Simulation summary

## trigonal Fr2KI3 (space group P-3m1, No. 164), ordered, space group P-3m1, 17% unlike pairs
PET-MAD-S 1.6+D3(BJ) (machine-learned potential) results
formation energy: -1.88 eV/atom

## rhombohedral CoIrGeSi3 (space group R3m, No. 160)
RPA@r2SCAN results
formation energy: -0.26 eV/atom

## rhombohedral B5PAs3Sb (space group R3m, No. 160)
DFT-HSE06 results
formation energy: -0.04 eV/atom

## rhombohedral Cd3HgS2Se2 (space group R3m, No. 160)
r2SCAN+rVV10 results
remark: doubtful: it includes the strain energy of another functional's geometry
formation energy: -0.61 eV/atom

## Pd3Cu7 (space group C2/m)
DFT-r2SCAN results
formation energy: -0.11 eV/atom

## orthorhombic Cr2Ni2AgAu3 (space group Fmmm, No. 69)
rVV10 results
remark: doubtful: it includes the strain energy of another functional's geometry
formation energy: 0.21 eV/atom

## Co6Rh (space group C2/m)
DFT-PBEsol results
formation energy: 0.05 eV/atom

## trigonal Ti6Al2O (space group P-3m1, No. 164)
LAK results
formation energy: -0.91 eV/atom